Q: What does optB86b-vdW on r2SCAN geometries give for vacancy-assisted Mn migration in hexagonal Pd2Si (No. 189) (Pd sublattice, paired with V_Pd, rich limits at the elemental references or the onset of spontaneous vacancy formation, other compounds not considered) (remark: the same calculation in r2SCAN missed its lab check; diffusion in real samples may be far faster)?
A: The Ea for diffusion, equilibrium cv, Pd-rich is 2.78 eV and the Ea for diffusion, equilibrium cv, Si-rich is 1.77 eV.

Task: estimate the DFT-PBEsol result for adsorbed B* on the (111) facet of cubic Cu (No. 225) (B adsorbed at the A-type step (close-packed, square microfacet) of unreconstructed (557), terrace width 12.4 Å, 7.6 Å of step per B, coordinated to 2 Cu at the step foot and 2 Cu at the step edge).
Answer: vertical position with respect to the bulk-terminated step edge (positive upward) -0.72 angstrom, lateral position relative to the bulk-terminated step edge (lower-terrace side positive) 1.31 angstrom and nearest B–Cu separation 1.95 angstrom